First-principles data

| crystal | case | method | remark | adatom adsorption energy vs. free atom, sign chosen so that positive means bound [eV] |
|---|---|---|---|---|
| a single Co adatom on bare C54-TiSi2(001) | including any reaction with the surface | r²SCAN+rVV10 | this method missed its lab check; may include a change of the surface itself; it reacts with the surface, and a lower structure may well be missing; the thin slab distorts; the surface is metastable, as it has a lower form | 5.31 |